First-principles data

Co<sub>2</sub>P<sub>2</sub>O<sub>7</sub> [P2<sub>1</sub>/c] by r²SCAN+U and HSE06 -> static ε<sub>r</sub> 9.2
MgAlON [Pca21] by DFT-r2SCAN -> ΔE<sub>f</sub> -2.22 eV/atom
SnBaTeO<sub>6</sub> [P-31c], electron carriers by HSE06 + spin-orbit coupling -> 900 K Seebeck coefficient when doped to 1e+18 carriers per cubic centimeter -538 μV K⁻¹, 900 K Seebeck coefficient when doped to 1e+19 carriers per cubic centimeter -342 μV K⁻¹, 900 K Seebeck coefficient when doped to 1e+20 carriers per cubic centimeter -161 μV K⁻¹
NbTaO<sub>5</sub> [Cc] by DFT-r2SCAN (remark: signs depend on the cell's orientation) -> piezoelectric stress constant (e<sub>11</sub>) -1.08 C/m², piezoelectric stress constant (e<sub>12</sub>) -0.17 C/m², piezoelectric stress constant (e<sub>13</sub>) -0.23 C/m², piezoelectric stress constant (e<sub>15</sub>) 1.10 C/m², piezoelectric stress constant (e<sub>24</sub>) 2.00 C/m², piezoelectric stress constant (e<sub>26</sub>) -0.97 C/m²